Simulation summary

With r²SCAN, we obtain for SrMo2O4 [P2_1/m] a V/N of 13 Å³ per atom. With r²SCAN, we obtain for LaSc3Si3 [Cc] (remark: the magnetic order is undecided) a magnetization M of 0.1 Bohr magnetons per atom.